DFT results

At the DFT-PBE level, W2TeCrO12 (Pm) (remark: doubtful: the cell and its end members may not have kept one structure) shows an excess enthalpy over a mechanical mixture of Pmm2 W3CrO12 and Pmm2 Te3CrO12 of -2.673 meV atom⁻¹.